Simulation summary

compound & case & method & remark & result \\
\hline
Ru(PhEt) adsorbed on Ru(10-15) & PhEt: ethylbenzene & rev-vdW-DF2 & - & net Bader charge of the adsorbate -0.19 e; ΔΦ (after minus before adsorption) at one adsorbate per 1.35 nm² -0.97 eV; harmonic ν_max of the adsorbate 3087 1/cm \\
adsorbed AlHI on Mo(110) & - & rev-vdW-DF2 & an adsorbate has partly split; some starts fell apart, so it may be short-lived & net Bader charge of the adsorbate -0.29 e; ΔΦ (after minus before adsorption) at one adsorbate per 1.12 nm² -0.43 eV; harmonic ν_max of the adsorbate 1315 1/cm \\